Computed values

Crystal  Case  Theory  Remark  Result
non-crystalline InGaZnO4  Ga atom (bonded to 4 O; to 5 O without the defect; 2.84 Å from the defect) at interstitial H (charge +1; as a hydroxyl; nearest metals Zn at 2.2 Å, Zn at 2.4 Å, In at 2.5 Å, Ga at 2.7 Å and Ga at 2.8 Å)  HSE06 on r²SCAN geometries  such values missed their lab check; a learned potential made the glass  quadrupole coupling C_Q of ⁷¹Ga 23.8 MHz
methyl-terminated amorphous SiO2 with residual OH (2.8 Si-CH3 and 1.4 OH per nm²), a model of SiOCH  bis(ethylcyclopentadienyl)ruthenium adsorbed on a full inhibitor layer of octylphosphonic acid (bound by OctPO3H2 + OH* → PC8H18O3* + H2O; 0.7 per nm²), slab cell with a surface area of 1.45 nm²  transition-state theory on HSE06-D3(BJ)//r²SCAN+rVV10  not checked against measurements; one patch of a glass that a learned potential made; the slab may have a lower form; with estimated vibrations  Arrhenius activation energy of molecular desorption (250 °C) 0.90 eV; log10 of the rate constant of molecular desorption in s⁻¹ (150 °C) 7.5; log10 of the rate constant of molecular desorption in s⁻¹ (250 °C) 9.6; log10 of the rate constant of molecular desorption in s⁻¹ (350 °C) 11.0